Calculated properties

Formula & Space group & Case & Theory & Result \\
\hline
body-centered cubic strontium & - & neutral H at an interstitial site (H_i), 32 atoms/cell & r²SCAN & density of states within about 0.4 eV of the Fermi level 1.394 states/eV per atom \\
WV2 & C2/m & - & N12 & density of states within about 0.4 eV of the Fermi level 1.168 states/eV per atom \\
HfPt9Sn2 & P4/mmm & - & optB88-vdW & density of states within about 0.4 eV of the Fermi level 0.322 states/eV per atom \\
LiDySe2 & R-3m & - & r²SCAN & density of states within about 0.4 eV of the Fermi level 0.720 states/eV per atom; spin polarisation near the Fermi level -90.89 %; largest spin moment on one atom 4.856 μB \\
CuSc3Mg2 & P4/mmm & Pb on the Mg site (Pb_Mg), 1/8 substitution & PBEsol & density of states within about 0.4 eV of the Fermi level 0.986 states/eV per atom \\
Sn2Cu2Pd & P-6m2 & - & rev-vdW-DF2 & density of states within about 0.4 eV of the Fermi level 0.319 states/eV per atom \\
Ti3Al7 & P-1 & Ga substituting for Al (site 3 of 4), 1 in 21 & HSE06 & density of states within about 0.4 eV of the Fermi level 0.344 states/eV per atom \\
AuAsTe & P-1 & neutral As self-interstitial (As_i), 30 atoms/cell & HSE06 & density of states within about 0.4 eV of the Fermi level 0.285 states/eV per atom \\
Pt3MnY2Si4 & P-4m2 & - & LDA & density of states within about 0.4 eV of the Fermi level 0.543 states/eV per atom \\
AgCu2 & Fd-3m & - & r²SCAN+SOC & density of states within about 0.4 eV of the Fermi level 0.296 states/eV per atom \\
Zr6NO2 & Pnnm & neutral O vacancy, 36-atom cell & HISS & density of states within about 0.4 eV of the Fermi level 0.342 states/eV per atom \\
PdCr2Te4 & I41/amd & neutral Cr vacancy, 28-atom cell & r²SCAN & density of states within about 0.4 eV of the Fermi level 0.529 states/eV per atom; spin polarisation near the Fermi level -4.41 %; net spin moment of the cell 18.94 μB; largest spin moment on one atom 3.290 μB \\